Crystal  Symmetry  Functional  Remark  E_form [eV atom⁻¹]  measured
tetragonal PTO  #99  GGA-PBE  doubtful: it relaxed to a cell whose proportions differ from the given one's by over 8%  -2.3  formation enthalpy -1195 kJ/mol, or -2.4765 eV/atom (298 K)